DFT results

We ran LDA on r²SCAN geometries on the intrinsic stacking fault on (111) in GaP (F-43m) (under 3% tensile strain along the plane's normal, counting the work against that constant stress) and found that its change in electron potential energy across the fault in the direction of the cation face is -0.013 eV.
We ran transition-state theory on r²SCAN+rVV10 on (cyclopentadienyl)tris(dimethylamido)hafnium adsorbed on a full inhibitor layer of 3-hexyne (bound by hexyne → C6H9* + ½ H2; 3.2 per nm²), less one molecule per cell, on clean Ru(0001) (1.57 nm² cell, gas at 10 Pa) (remark: not checked against measurements; with estimated vibrations) and found that its lg θ_eq for molecular adsorption at 250 °C, with no reactions considered is -8.7.
We ran r²SCAN ΔSCF on r²SCAN+rVV10 geometries on a surface O atom (bonded to Si, and to Hf of the adsorbate; 0.4 Å below the adsorbate-free surface's top heavy atom) beside the adsorbed product of the step O-Hf(C5H5)(NMe2)2* + H2 → O-HfH(C5H5)(NMe2)* + HNMe2 (earlier: HfCp(NMe2)3 binds at O-H and loses NMe2 as HNMe2) on (101) face of alpha-cristobalite SiO₂ carrying 4.9 hydroxyls per square nanometre as single silanols (coverage 0.61 per nm²) (remark: its lab check passed, but had no case like this; the product may have lower forms) and found that its O 1s binding energy (referenced to the vacuum level of the adsorbate-free surface, calibrated to one measured line) is 536.78 eV, its O 1s binding energy shift relative to the substrate peak is -1.19 eV, its initial-state component of the O 1s binding energy shift with respect to the substrate line is -0.49 eV and its final-state contribution to the O 1s core-level shift relative to the substrate peak is -0.70 eV.
We ran r2SCAN meta-GGA on an O atom (bonded to 1 In, 2 Ga and 1 Zn; 2.75 Å from the defect) at interstitial H (charge -1; as H on metal; nearest metals Ga at 1.7 Å, Zn at 1.7 Å, Ga at 3.0 Å, In at 3.3 Å and Ga at 3.4 Å) in a-InGaZnO₄ (remark: not checked against measurements; a learned potential made the glass; the structure isn't a minimum in HSE06; usually not the lowest form at this charge; without the cell's charged background, about 0.2 eV higher per unit of positive charge; with the core hole its sign may differ) and found that its initial-state O 1s core-level shift (CLS) from the mean O binding energy in the defect-free film is -0.02 eV and its initial-state contribution to the O 1s binding energy shift, referenced to the same atom with no defect present is -0.21 eV.
When migration of the H atom deeper into PtSi at its Si-terminated (011) surface (axes b < a < c, 1.3 H atoms/nm², from its most stable site on the surface to that up to 2.37 Å deep) is calculated with RPBE on rescaled rev-vdW-DF2 geometries (remark: not checked against measurements; run without spin, though it may be magnetic), the overall activation barrier E_a (not ZPE-corrected) is 2.02 eV.
We ran r²SCAN+rVV10 on the reaction HfCp(OMe)3 → Hf(C5H5)(OMe)2* + OMe* (HfCp(OMe)3 = (cyclopentadienyl)trimethoxohafnium) on pristine TiN(100) (1.16 nm² cell) (remark: this method missed its lab check on barriers; crowded by its periodic images) and found that its activation barrier relative to the adsorbed state is 1.42 eV and its TS energy relative to separated reactants is -1.98 eV.
We ran r2SCAN meta-GGA on wurtzite GaN:Ge with 12.5% cation-site substitution and 4.17% of cation sites vacant for charge compensation (stress-free, one quasi-random Ga40Ge6N48 cell, uniform polarization reversal through the layered hexagonal structure) (remark: not checked against measurements) and found that its energy barrier for polarization reversal is 429.8 meV per formula unit, its energy of the switched state relative to the initial state, with the dopant sites unchanged is 8.6 meV per formula unit and its P_sp (half the switching charge along c) is 134.1 μC cm⁻².
When the reaction aniline → aniline* (which only swaps a proton with the surface) on a-TiO₂ (4.1 OH/nm²) (1.46 nm² cell) is calculated with rev-vdW-DF2//r²SCAN+rVV10 (remark: not checked against measurements; one patch of a glass that a learned potential made; other bonds change too; the step only swaps a proton, and leaves the molecule whole), the reaction energy from the separated reactants to the adsorbed products is -1.06 eV.
When the gas-phase reaction HfCl4(NH3) → HfCl4 + NH3 is calculated with ωB97M-V//PBE0-D3(BJ) (remark: not checked against measurements), the bond dissociation enthalpy at 298 K is 96.1 kJ/mol, the reaction Gibbs energy, Δ_rG, at T = 298 K and p = 1 bar is 56 kJ/mol, the reaction Gibbs energy, Δ_rG, at T = 500 K and p = 1 bar is 29 kJ/mol and the reaction Gibbs energy, Δ_rG, at T = 700 K and p = 1 bar is 2 kJ/mol.
When S_{Si}-Clᵢ in diamond cubic silicon (Fd-3m) (charge 0, spin 1/2, about Cs symmetry, nucleus: Si with 4 Si at 2.35 to 2.36 Å, 5.61 Å from the atom with the most spin, mean of 2 alike) is calculated with PBEsol on HSE06 geometries, the local spin population from Voronoi analysis is 0.017 electrons.
We ran r²SCAN on HSE06 geometries on F_{O}-Hᵢ in monoclinic hafnium oxide (P2₁/c) (charge -1, spin 1/2, on the O site with 3 Hf at a mean 2.08 Å, about C1 symmetry, nucleus: Hf with 6 O at 2.10 to 2.20 Å and 1 F at 2.19 Å, with the most spin) (remark: this charge is never the stable one) and found that its local spin population from Voronoi analysis is 0.227 electrons.
We ran DFT-LDA on polar orthorhombic (Pca21) ZrO2 with Ba on 6.25% of the cation sites and compensating vacancies on 3.12% of the O sites ((111) film at +2% biaxial strain, one quasi-random Zr30Ba2O62 cell, single domain, axis 1 the long one and 3 along the polarization as counted from fluorite) (remark: not checked against measurements; the polar phase is strongly distorted) and found that its e33 is -1.77 C/m2, its e31 is -0.77 C/m2, its e32 is -1.73 C/m2, its e15 is -0.09 C/m2 and its e24 is 0.40 C/m2.
We ran binary-encounter-Bethe (BEB) theory on Hartree-Fock orbitals with an ωB97M-V threshold on gaseous GeCl2(OMe2) (name: dichloro(dimethyl ether)germanium) (remark: not checked against measurements) and found that its Maxwellian-averaged ionization rate coefficient at an electron temperature of 2 eV is 4.1e-16 m³/s, its Maxwellian-averaged ionization rate coefficient at an electron temperature of 3 eV is 3.3e-15 m³/s, its Maxwellian-averaged ionization rate coefficient at an electron temperature of 5 eV is 2.2e-14 m³/s and its Maxwellian-averaged ionization rate coefficient at an electron temperature of 10 eV is 1.1e-13 m³/s.
We ran r²SCAN+rVV10//PBE0-D3(BJ) on the gas-phase reaction CH3N(CH3)CH2CHCH2 → CH3N(CH3)CHCHCH2 + H (remark: not checked against measurements) and found that its molar reaction enthalpy at 298 K is 294.7 kJ/mol.
We ran HSE06 hybrid DFT on a-In-Ga-O (In:Ga = 1:2) containing an H_i defect (mean over samples, Fermi level at the conduction band minimum, against ½H2) (remark: a learned potential made the glass; not checked against measurements) and found that its minimum formation energy among the sites for charge +1 is -0.85 eV and its formation energy at the most stable site in charge state -1 (hydride only at charge -1) is 0.61 eV.
When Si₂/Mo(321) is calculated with RPBE//rev-vdW-DF2 (remark: the same calculation in rev-vdW-DF2 missed its lab check; an adsorbate's atoms are at most weakly bonded to each other), the formation energy (reference species: SiH₄(g), H₂(g)) is -2.89 eV.
We ran r²SCAN-D4/SMD//B3LYP-D4 on the aqueous cleavage of the Si-N bond of Si(OH)2-NH in the ring Si(OH)2NH(SiH2NH)3 (a cluster model of silicon nitride) by water (3 further explicit waters, in pure water, associative path) (remark: this method missed its lab check; a lower path may exist; ωB97M-V's Si-N barriers are far below those from measured etch rates) and found that its free energy of activation ΔG_act (25 °C, max. rise from reactants or any prior minimum) is 69.2 kJ/mol and its log10 of the Eyring rate constant per bond (s⁻¹) in pure water at 25 °C is 0.7.
We ran r²SCAN+rVV10 on a free-standing (101) slab of polar orthorhombic (Pca21) ZrO₂ with 8 cation layers (polar axis c, 1×2 cell, with 1 × (F⁻ added on the positive face and O replaced by F on the negative face) per 74 Å² cell) (remark: not checked against measurements) and found that its normalised mid-film polar displacement δ/δ_bulk along the bulk displacement direction is 68 %, its magnitude of the in-plane cation off-centering relative to the anions at the slab center is 0.152 angstrom and its cation off-centering with respect to the anion sublattice in the middle of the film, toward the positive face is 0.127 angstrom.
When hafnium on the indium site with added hydrogen near the interface of a-HfO₂ on a-In₂O₃ (3.0 Å into the amorphous In2O3 from interface 1) is calculated with HSE06 hybrid DFT (remark: one site in one model), the net magnetic moment (spin only) in charge state +2 is 0.00 μB.
We ran r²SCAN ΔSCF on r²SCAN+rVV10 geometries on a Cl atom (bonded to Mo) of intact adsorbed MoOCl4 on bare NiAl(110) (coverage 1.08 per nm²) (remark: its lab check passed, but had no case like this; may be in another magnetic state; at best metastable, as a reacted form is lower; a charge-transfer final state, so the main line may lie higher) and found that its Cl 2p3/2 core-level binding energy relative to E_F (calibrated against one experimental peak) is 197.48 eV.
When the gas-phase reaction SeCl(OSiMe3) → SeCl + OSiMe3 is calculated with a collision-limit estimate on ωB97M(2)//PBE0-D3(BJ) (remark: not checked against measurements), the common logarithm of an upper bound on the high-pressure-limit rate constant in s⁻¹ at 200 °C is -13.3, the common logarithm of an upper bound on the high-pressure-limit rate constant in s⁻¹ at 300 °C is -7.7 and the common logarithm of an upper bound on the high-pressure-limit rate constant in s⁻¹ at 400 °C is -3.8.
When slip by [010] on (001) in TaAl3 (I4/mmm) (between atomic planes 2.13 Å apart) is calculated with LDA on r²SCAN geometries (remark: not checked against measurements), the γ_us (normal relaxation only) is 2561 mJ/m².
When the F-43m phase of InP with Sn-for-In substitution at 6.25% of the In positions (doping level 1.2×10²¹ cm⁻³) (periodic array of neutral dopants, at the undoped r2SCAN+rVV10 lattice) is calculated with r2SCAN meta-GGA (remark: not checked against measurements; rough, as the carriers share unlike valleys), the mean Δa/a_0 (free cell) is 0.331 %, the linear lattice strain per unit dopant concentration is 2.70 Å³ and the calculated E_g(strained) − E_g(unstrained) for the dopant-induced lattice strain alone is -0.058 eV.
We ran r²SCAN-D4//ωB97X-D3(BJ) on the EI fragmentation Co(CO)₂(NO)(PH₃) + e⁻ → [CO]⁺ + Co(CO)(NO)(PH₃) + 2e⁻ (gas phase) (remark: not checked against measurements) and found that its 0 K thermochemical limit for the reaction is 15.86 eV.